When Se(P) in Ti4P3 (I-43d) (1 out of 12) is calculated with PET-OMat-S (machine-learned potential), the substitution energy is 0.8 eV. When Sn(Al) in AlNi4 (C2/m) (1 out of 6) is calculated with PBEsol, the substitution energy is 1.0 eV. When Cd(Mg) (12-fold site) in CuScMg2 (C2/m) (1 out of 16) is calculated with r2SCAN+D3(BJ) (remark: doubtful: it includes the strain energy of another functional's geometry), the substitution energy is -0.4 eV. When Br(O) in cubic rhenium(VI) oxide (1 out of 24) is calculated with MACE-MPA-0 (machine-learned potential), the substitution energy is 4.0 eV. We ran SevenNet-0+D3(BJ) (machine-learned potential) on Sb substituting for Se (next to 3 Mo) in WMoS2Se2 (P3m1) (1 in 8) and found that its substitution energy is 1.0 eV. We ran PET-OMat-S (machine-learned potential) on Cl(Te) in Pd5ScTe (P4/mmm) (1 out of 4) and found that its substitution energy is 1.2 eV. When B(Ge) (next to 4 Sn) in Sn5Ge7 (P3) (1 out of 21) is calculated with r2SCAN+rVV10, the substitution energy is 0.8 eV. We ran HSE06 on Sb(S) in manganous sulfide (MnS) (Cmc21) (1 out of 16) (remark: doubtful: it includes the strain energy of another functional's geometry) and found that its substitution energy is 6.4 eV.